Task: estimate the G0W0 from r2SCAN result for CaGe4O9 (C2).
Answer: onset energy of fast electron-initiated impact ionization (G0W0) 13.14 eV, theoretical E_g (G0W0, as used in the ionization rates) 6.11 eV, onset energy of fast impact ionization for holes (G0W0) 17.2 eV and G0W0 electron lifetime at 15 eV above the CBM 3.65 fs

Q: What does G0W0 from r2SCAN give for indium aluminum telluride (InAlTe3) (Cc)?
A: The onset energy of fast electron-initiated impact ionization (G0W0) is 5.43 eV, the theoretical E_g (G0W0, as used in the ionization rates) is 1.94 eV, the onset energy of fast impact ionization for holes (G0W0) is 4.1 eV and the G0W0 electron lifetime at 15 eV above the CBM is 0.52 fs.

Task: estimate the G0W0 from r2SCAN result for laurionite-type strontium hydroxide iodide.
Answer: onset energy of fast electron-initiated impact ionization (G0W0) 9.14 eV, theoretical E_g (G0W0, as used in the ionization rates) 6.08 eV, onset energy of fast impact ionization for holes (G0W0) 11.1 eV and G0W0 electron lifetime at 15 eV above the CBM 0.80 fs

Task: estimate the G0W0 from r2SCAN result for tin tungsten oxide (Sn3WO6) (P63).
Answer: onset energy of fast electron-initiated impact ionization (G0W0) 4.52 eV, onset energy of fast impact ionization for holes (G0W0) 4.6 eV, G0W0 electron lifetime at 15 eV above the CBM 0.68 fs and theoretical E_g (G0W0, as used in the ionization rates) 2.95 eV

Q: What does G0W0 from r2SCAN give for alpha-bismuth tantalate?
A: The onset energy of fast electron-initiated impact ionization (G0W0) is 7.48 eV, the theoretical E_g (G0W0, as used in the ionization rates) is 4.72 eV, the onset energy of fast impact ionization for holes (G0W0) is 8.4 eV and the G0W0 electron lifetime at 15 eV above the CBM is 1.12 fs.
When BiTaO4 (phase not stated) is measured, the band gap is 2.6 eV.

Q: What does G0W0 from r2SCAN give for RbAuS (Cmcm)?
A: The onset energy of fast electron-initiated impact ionization (G0W0) is 6.97 eV, the theoretical E_g (G0W0, as used in the ionization rates) is 3.57 eV and the G0W0 electron lifetime at 15 eV above the CBM is 0.71 fs.

Q: What does G0W0 from r2SCAN give for ScInSe3 (Cmc21)?
A: The onset energy of fast electron-initiated impact ionization (G0W0) is 5.1 eV, the theoretical E_g (G0W0, as used in the ionization rates) is 1.71 eV, the onset energy of fast impact ionization for holes (G0W0) is 3.8 eV and the G0W0 electron lifetime at 15 eV above the CBM is 0.52 fs.

Q: What does G0W0 from r2SCAN give for Bi2Ge2O7 (C2/m)?
A: The onset energy of fast electron-initiated impact ionization (G0W0) is 8.39 eV, the theoretical E_g (G0W0, as used in the ionization rates) is 3.72 eV, the onset energy of fast impact ionization for holes (G0W0) is 7.6 eV and the G0W0 electron lifetime at 15 eV above the CBM is 1.44 fs.

Q: What does G0W0 from r2SCAN give for Ba2TiOF6 (Cc)?
A: The onset energy of fast electron-initiated impact ionization (G0W0) is 12.01 eV, the theoretical E_g (G0W0, as used in the ionization rates) is 6.95 eV, the onset energy of fast impact ionization for holes (G0W0) is 15.7 eV and the G0W0 electron lifetime at 15 eV above the CBM is 3.20 fs.

Q: What does G0W0 from r2SCAN give for luzonite Ga3AlAs4?
A: The onset energy of fast electron-initiated impact ionization (G0W0) is 5.63 eV, the theoretical E_g (G0W0, as used in the ionization rates) is 1.90 eV, the onset energy of fast impact ionization for holes (G0W0) is 5.0 eV and the G0W0 electron lifetime at 15 eV above the CBM is 0.52 fs.
Measurements on Ga0.75Al0.25As (alloy, F-43m) find a band gap of 1.81 eV (film, 300 K, direct, reflectivity).

Task: estimate the G0W0 from r2SCAN result for magnesium aluminum selenide (MgAl2Se4) (R-3m).
Answer: onset energy of fast electron-initiated impact ionization (G0W0) 7.9 eV, theoretical E_g (G0W0, as used in the ionization rates) 2.88 eV, onset energy of fast impact ionization for holes (G0W0) 12.3 eV and G0W0 electron lifetime at 15 eV above the CBM 0.68 fs

Q: What does G0W0 from r2SCAN give for anti-Ruddlesden-Popper Sr4P2O?
A: The onset energy of fast electron-initiated impact ionization (G0W0) is 5.78 eV, the theoretical E_g (G0W0, as used in the ionization rates) is 2.42 eV, the onset energy of fast impact ionization for holes (G0W0) is 8.3 eV and the G0W0 electron lifetime at 15 eV above the CBM is 0.42 fs.

Q: What does G0W0 from r2SCAN give for Sn2Sb2Te4S (P-3m1)?
A: The onset energy of fast electron-initiated impact ionization (G0W0) is 3.13 eV, the theoretical E_g (G0W0, as used in the ionization rates) is 0.39 eV, the onset energy of fast impact ionization for holes (G0W0) is 3.2 eV and the G0W0 electron lifetime at 15 eV above the CBM is 0.42 fs.

Q: What does G0W0 from r2SCAN give for YMo2SbO9 (C2/c)?
A: The onset energy of fast electron-initiated impact ionization (G0W0) is 8.65 eV, the theoretical E_g (G0W0, as used in the ionization rates) is 5.29 eV, the onset energy of fast impact ionization for holes (G0W0) is 7.6 eV and the G0W0 electron lifetime at 15 eV above the CBM is 1.22 fs.

Task: estimate the G0W0 from r2SCAN result for ditellurium pentoxide (P21).
Answer: onset energy of fast electron-initiated impact ionization (G0W0) 7.56 eV, theoretical E_g (G0W0, as used in the ionization rates) 3.89 eV, onset energy of fast impact ionization for holes (G0W0) 6.0 eV and G0W0 electron lifetime at 15 eV above the CBM 1.84 fs

Q: What does G0W0 from r2SCAN give for magnesium tin oxide (MgSn2O5) (Cmcm)?
A: The onset energy of fast electron-initiated impact ionization (G0W0) is 12.57 eV, the theoretical E_g (G0W0, as used in the ionization rates) is 4.39 eV, the onset energy of fast impact ionization for holes (G0W0) is 7.1 eV and the G0W0 electron lifetime at 15 eV above the CBM is 4.54 fs.

Task: estimate the G0W0 from r2SCAN result for Mg3MoO6 (R3).
Answer: onset energy of fast electron-initiated impact ionization (G0W0) 9.92 eV, theoretical E_g (G0W0, as used in the ionization rates) 4.69 eV and G0W0 electron lifetime at 15 eV above the CBM 1.93 fs

Task: estimate the G0W0 from r2SCAN result for elpasolite Cs2NaBiBr6.
Answer: onset energy of fast electron-initiated impact ionization (G0W0) 8.78 eV, theoretical E_g (G0W0, as used in the ionization rates) 5.11 eV, onset energy of fast impact ionization for holes (G0W0) 9.5 eV and G0W0 electron lifetime at 15 eV above the CBM 1.40 fs

Task: estimate the G0W0 from r2SCAN result for magnesium cadmium selenide (MgCdSe2) (P-4m2).
Answer: onset energy of fast electron-initiated impact ionization (G0W0) 8 eV, theoretical E_g (G0W0, as used in the ionization rates) 3.02 eV, onset energy of fast impact ionization for holes (G0W0) 11.9 eV and G0W0 electron lifetime at 15 eV above the CBM 0.66 fs

Task: estimate the G0W0 from r2SCAN result for tungsten disulfide (R3m).
Answer: onset energy of fast electron-initiated impact ionization (G0W0) 4.38 eV, theoretical E_g (G0W0, as used in the ionization rates) 1.29 eV, onset energy of fast impact ionization for holes (G0W0) 5.2 eV and G0W0 electron lifetime at 15 eV above the CBM 0.51 fs
Experiment gives WS2 (R3m) an optical gap of 2.07 eV (3R).

Q: What does G0W0 from r2SCAN give for hafnium zirconium nitride (Hf2ZrN4) (Cmcm)?
A: The onset energy of fast electron-initiated impact ionization (G0W0) is 6.14 eV, the theoretical E_g (G0W0, as used in the ionization rates) is 0.71 eV, the onset energy of fast impact ionization for holes (G0W0) is 4.2 eV and the G0W0 electron lifetime at 15 eV above the CBM is 0.74 fs.

Task: estimate the G0W0 from r2SCAN result for indium aluminum sulfide (InAlS3) (P61).
Answer: onset energy of fast electron-initiated impact ionization (G0W0) 7.34 eV, theoretical E_g (G0W0, as used in the ionization rates) 3.94 eV, onset energy of fast impact ionization for holes (G0W0) 4.8 eV and G0W0 electron lifetime at 15 eV above the CBM 0.64 fs

Q: What does G0W0 from r2SCAN give for yttrium scandium sulfide (YScS3) (Pnma)?
A: The onset energy of fast electron-initiated impact ionization (G0W0) is 5.76 eV, the theoretical E_g (G0W0, as used in the ionization rates) is 3.22 eV, the onset energy of fast impact ionization for holes (G0W0) is 11.8 eV and the G0W0 electron lifetime at 15 eV above the CBM is 0.48 fs.

Q: What does G0W0 from r2SCAN give for magnesium zirconium oxide (Mg2Zr5O12) (P-1)?
A: The onset energy of fast electron-initiated impact ionization (G0W0) is 8.93 eV, the theoretical E_g (G0W0, as used in the ionization rates) is 6.28 eV, the onset energy of fast impact ionization for holes (G0W0) is 16.4 eV and the G0W0 electron lifetime at 15 eV above the CBM is 1.14 fs.